We ran ωB97M-V/C-PCM//B3LYP-D4 on the aqueous cleavage of the Ti-O bond of Ti(OH)3-OTi(OH)3 (a cluster model of TiO2) by water (helped by NH3) (3 further explicit waters, etchant at 1 mol/L, hydrolysis) (remark: this method missed its lab check; includes the metal's uptake of water; the metal may hold too few waters; forms with a further bridge, which can be much lower, were left out) and found that its activation free energy ΔG‡ for breaking the Ti-O bond at 25 °C (referenced to infinitely separated reactants) is 18.7 kJ/mol.

We ran ωB97M-V/SMD//B3LYP-D4 on the Ge-Ge bond oxidation of GeH(GeH3)2-GeH3 (germanium cluster model) by H2O2 with HCl in aqueous solution (microsolvated by 3 additional waters, 1 M etchant with its components preassociated, oxidation in a single step) (remark: this method missed its lab check; probably too high, as this functional overestimates saddles with a long O-O bond) and found that its GTS − G_reactants (separated reactants) for making 2 Ge-O bonds, breaking Ge-Ge and O-O and transferring H, at 25 °C is 150.8 kJ/mol.